First-principles data

With HSE, we obtain for substitutional Ca on the Si site (Ca_Si) in 4H-silicon carbide (4H polytype, charge 0, spin 1, on the quasi-cubic site of Si, about Cs symmetry, nucleus: Si with 4 C at 1.85 to 1.88 Å, 1.85 Å from the atom with the most spin, mean of 2 alike) a net unpaired spin inside the atomic Voronoi polyhedron of 0.001 electrons, an atomic s spin population ρ_s (PAW sphere) of -0.003 electrons, a p-projected spin magnetization within the atom's PAW sphere of -0.009 electrons and a d-orbital spin population in the atom's PAW sphere of 0.009 electrons.
With DD-PBE0 on HSE06 geometries, we obtain for substitutional Si on the Hf site neighboring substitutional Mg on the Hf site (Si_Hf–Mg_Hf) in ferroelectric orthorhombic hafnia (charge -1, spin 1/2, about C1 symmetry, nucleus: Hf with 7 O at 2.03 to 2.44 Å, 2.44 Å from the atom with the most spin) (remark: this charge is never the stable one; the electron may be partly the host's own) a net unpaired spin inside the atomic Voronoi polyhedron of -0.004 electrons.
Calculations on F at an interstitial site neighboring substitutional F on the O site (F_i–F_O) in monoclinic zirconium dioxide (charge -1, spin 1/2, on the O site with 3 Zr at a mean 2.09 Å, about C1 symmetry, nucleus: F with 3 Zr at 2.24 to 2.52 Å, 1 F at 2.27 Å and 4 O at 2.36 to 2.54 Å, part of the defect, 2.52 Å from the atom with the most spin) with r2SCAN on HSE06 geometries yield a net unpaired spin inside the atomic Voronoi polyhedron of 0.016 electrons.
With r2SCAN on HSE06 geometries, we obtain for Mn on Si's site in zinc-blende SiGe in F-43m (an ordered alloy, charge +1, spin 1, about Td symmetry, nucleus: Si with 4 Ge at 2.39 to 2.41 Å, 3.94 Å from the atom with the most spin, mean of 12 alike) (remark: may be spin-contaminated) a net unpaired spin inside the atomic Voronoi polyhedron of -0.015 electrons.
With HSE, we obtain for substitutional W on the Hf site (W_Hf) in HZO in Pc (polar orthorhombic phase, Hf and Zr in alternate (001) planes, charge -2, spin 1, about C1 symmetry, nucleus: Zr with 7 O at 2.04 to 2.27 Å, 3.42 Å from the atom with the most spin) (remark: this charge is never the stable one) a net unpaired spin inside the atomic Voronoi polyhedron of 0.009 electrons, an atomic s spin population ρ_s (PAW sphere) of 0.003 electrons and a d-orbital spin population in the atom's PAW sphere of 0.006 electrons.
With HSE, we obtain for Li at an interstitial site neighboring Au on a lattice site (Li_i–Au_Si) in silicon-I (charge 0, spin 1, about C3v symmetry, nucleus: Si with 4 Si at 2.35 to 2.36 Å, 3.84 Å from the atom with the most spin, mean of 6 alike) (remark: the ground state is unsure) a net unpaired spin inside the atomic Voronoi polyhedron of 0.036 electrons, an atomic s spin population ρ_s (PAW sphere) of 0.001 electrons, a p-projected spin magnetization within the atom's PAW sphere of 0.009 electrons and a d-orbital spin population in the atom's PAW sphere of 0.004 electrons.
With HSE, we obtain for substitutional Cd on the Sn site (Cd_Sn) in cassiterite (stannic oxide) (charge +1, spin 3/2, about C1 symmetry, nucleus: Sn with 6 O at 2.01 to 2.11 Å, 2.11 Å from the atom with the most spin, mean of 2 alike) a net unpaired spin inside the atomic Voronoi polyhedron of -0.008 electrons, an atomic s spin population ρ_s (PAW sphere) of -0.006 electrons, a p-projected spin magnetization within the atom's PAW sphere of -0.009 electrons and a N_f↑ − N_f↓ in the atom's PAW sphere of 0.002 electrons.
With HSE, we obtain for H at an interstitial site neighboring substitutional Zr on the Al site (H_i–Zr_Al) in wurtzite aluminum nitride (charge -1, spin 1/2, about Cs symmetry, nucleus: Al with 4 N at 1.81 to 1.90 Å, 3.23 Å from the atom with the most spin, mean of 2 alike) a net unpaired spin inside the atomic Voronoi polyhedron of 0.012 electrons, an atomic s spin population ρ_s (PAW sphere) of 0.006 electrons, a p-projected spin magnetization within the atom's PAW sphere of 0.006 electrons and a d-orbital spin population in the atom's PAW sphere of 0.001 electrons.
Calculations on substitutional F on the O site neighboring substitutional B on the Si site (F_O–B_Si) in hafnon (hafnium orthosilicate) (charge -1, spin 1/2, about Cs symmetry, nucleus: F with 2 Hf at 2.06 to 2.18 Å, part of the defect, 2.64 Å from the atom with the most spin) with HSE (remark: this charge is never the stable one) yield a net unpaired spin inside the atomic Voronoi polyhedron of 0.001 electrons.
With DD-PBE0 on HSE06 geometries, we obtain for substitutional Ta on the Al site (Ta_Al) in sapphire (aluminum oxide) (charge -1, spin 3/2, about C3 symmetry, nucleus: Ta with 6 O at 2.11 to 2.16 Å, part of the defect and with the most spin) a net unpaired spin inside the atomic Voronoi polyhedron of 2.063 electrons.
Calculations on Li at an interstitial site neighboring substitutional Mn on the Ga site (Li_i–Mn_Ga) in wurtzite gallium(III) nitride (charge +1, spin 2, about C1 symmetry, nucleus: Ga with 4 N at 1.93 to 1.96 Å, 3.01 Å from the atom with the most spin) with PBEsol on HSE06 geometries yield a net unpaired spin inside the atomic Voronoi polyhedron of 0.012 electrons.
With PBEsol on HSE06 geometries, we obtain for a missing Ga atom neighboring substitutional O on the P site (v_Ga–O_P) in zinc-blende gallium(III) phosphide in F-43m (charge -1, spin 1/2, about C1 symmetry, nucleus: P with 4 Ga at 2.36 to 2.41 Å, 7.44 Å from the atom with the most spin) a net unpaired spin inside the atomic Voronoi polyhedron of 0.035 electrons.
Calculations on substitutional Fe on the In site (Fe_In) in zinc-blende indium(III) phosphide (charge -1, spin 2, about D2d symmetry, nucleus: P with 4 In at 2.56 to 2.57 Å, 6.42 Å from the atom with the most spin, mean of 8 alike) with HSE yield a net unpaired spin inside the atomic Voronoi polyhedron of 0.005 electrons, an atomic s spin population ρ_s (PAW sphere) of 0.001 electrons and a p-projected spin magnetization within the atom's PAW sphere of 0.003 electrons.